With DFT-HSE06, we obtain for MgCu4In (space group F-43m) a D(E) averaged from about 0.4 eV below to about 0.4 eV above E_F of 0.337 states/eV per atom.
Calculations on the (101) surface of Zr4AgZn intermetallic (space group P4/mmm, No. 123) (film 9.4 angstroms in thickness) with DFT-HSE06 yield a D(E) averaged from about 0.2 eV below to about 0.2 eV above E_F of 0.763 states/eV per atom.
Calculations on a (11-20)-oriented ordered Cd0.2Hg0.2Zn0.6Te surface (space group R3m, No. 160) (film 4.4 angstroms in thickness) with r2SCAN+D4 yield an electron affinity of 3.26 eV.
Calculations on the (100) surface of Pd3Ni7 intermetallic (space group C2/m, No. 12) (film 19.1 angstroms in thickness) with DFT-r2SCAN yield a workfunction of 4.32 eV.